Computed values

compound & symmetry & method & remark & result & observed \\
\hline
B$_2$C$_2$Mg & Pnnm & HSE & - & high-frequency dielectric constant ε$_∞$ 7.31; RI 2.70; linear birefringence 0.584; below-bandgap Fresnel reflectance 0.212; clamped-ion polarisability 7.44 Å³ per formula unit & - \\
La2ZnSe4 & Fd-3m & r2SCAN and r2SCAN+rVV10 & - & high-frequency dielectric constant ε$_∞$ 6.72; lattice contribution to the static dielectric constant 10.9; RI 2.59; linear birefringence 0.000; below-bandgap Fresnel reflectance 0.197; clamped-ion polarisability 32.9 Å³ per formula unit & - \\
H$_6$OsSr$_2$ & Fm-3m & HSE & - & high-frequency dielectric constant ε$_∞$ 3.89; RI 1.97; linear birefringence 0.000; below-bandgap Fresnel reflectance 0.107; clamped-ion polarisability 12.9 Å³ per formula unit & - \\
CaF$_6$Nb & C2/m & r2SCAN and HSE06 & - & high-frequency dielectric constant ε$_∞$ 1.92; lattice contribution to the static dielectric constant 3.43; RI 1.38; linear birefringence 0.009; below-bandgap Fresnel reflectance 0.026; clamped-ion polarisability 8.45 Å³ per formula unit & - \\
Mg$_2$O$_4$Si & Cmc2$_1$ & HSE & - & high-frequency dielectric constant ε$_∞$ 3.05; RI 1.75; linear birefringence 0.037; below-bandgap Fresnel reflectance 0.074; clamped-ion polarisability 5.88 Å³ per formula unit & Mg2O4Si (forsterite, Pnma): size of the birefringence 0.035 (at 589 nm); Mg2O4Si (olivine): refractive index 1.651 (at 589 nm, mean index) \\
Mg$_2$O$_4$Pd & Cmmm & r²SCAN & - & high-frequency dielectric constant ε$_∞$ 4.63; lattice contribution to the static dielectric constant 4.16; RI 2.15; linear birefringence 0.661; below-bandgap Fresnel reflectance 0.133; clamped-ion polarisability 9.90 Å³ per formula unit & - \\
BaYAgTe2Se & Cmcm & r2SCAN and r2SCAN+rVV10 & - & high-frequency dielectric constant ε$_∞$ 7.58; lattice contribution to the static dielectric constant 7.67; RI 2.75; linear birefringence 0.112; below-bandgap Fresnel reflectance 0.218; clamped-ion polarisability 29.5 Å³ per formula unit & - \\
henmilite (B$_2$Ca$_2$CuH$_{12}$O$_{12}$) & - & r2SCAN and HSE06 & has imaginary modes & high-frequency dielectric constant ε$_∞$ 2.54; RI 1.59; linear birefringence 0.044; below-bandgap Fresnel reflectance 0.052; clamped-ion polarisability 19.6 Å³ per formula unit; highest polar longitudinal optical phonon frequency 3804 cm^-1 & refractive index 1.608 (henmilite, at 589 nm, middle principal value) \\
AlInO$_6$W & P-31c & HSE & - & high-frequency dielectric constant ε$_∞$ 4.33; RI 2.08; linear birefringence 0.105; below-bandgap Fresnel reflectance 0.123; clamped-ion polarisability 12.4 Å³ per formula unit & - \\
DyNbO$_4$ & C2/c & r²SCAN & - & high-frequency dielectric constant ε$_∞$ 4.50; lattice contribution to the static dielectric constant 14.9; RI 2.12; linear birefringence 0.114; below-bandgap Fresnel reflectance 0.129; clamped-ion polarisability 9.45 Å³ per formula unit & - \\
B3 BeTe & - & r²SCAN & - & high-frequency dielectric constant ε$_∞$ 6.88; lattice contribution to the static dielectric constant 1.30; RI 2.62; linear birefringence 0.000; below-bandgap Fresnel reflectance 0.201; clamped-ion polarisability 7.16 Å³ per formula unit & electronic permittivity 7 (zinc blende, 298 K, infrared reflection), refractive index 2.65 (at 589 nm) \\
AgLaTe$_2$ & P2$_1$/c & HSE & - & high-frequency dielectric constant ε$_∞$ 9.95; RI 3.15; linear birefringence 0.160; below-bandgap Fresnel reflectance 0.269; clamped-ion polarisability 21.3 Å³ per formula unit & - \\
CaN$_4$SrTi$_2$ & P4mm & HSE & - & high-frequency dielectric constant ε$_∞$ 6.57; RI 2.56; linear birefringence 0.071; below-bandgap Fresnel reflectance 0.193; clamped-ion polarisability 17.3 Å³ per formula unit & - \\
LaAlWO6 & P312 & HSE & - & high-frequency dielectric constant ε$_∞$ 3.90; RI 1.98; linear birefringence 0.045; below-bandgap Fresnel reflectance 0.107; clamped-ion polarisability 13.5 Å³ per formula unit & - \\
Mg3FeSi2O8 & Pmc21 & HSE & - & high-frequency dielectric constant ε$_∞$ 2.86; RI 1.69; linear birefringence 0.019; below-bandgap Fresnel reflectance 0.066; clamped-ion polarisability 13.4 Å³ per formula unit & - \\
B$_6$O$_{13}$Zn$_4$ & I-43m & r²SCAN & - & high-frequency dielectric constant ε$_∞$ 3.11; lattice contribution to the static dielectric constant 4.22; RI 1.76; linear birefringence 0.000; below-bandgap Fresnel reflectance 0.076; clamped-ion polarisability 20.5 Å³ per formula unit & refractive index 1.7464 (at 589 nm) \\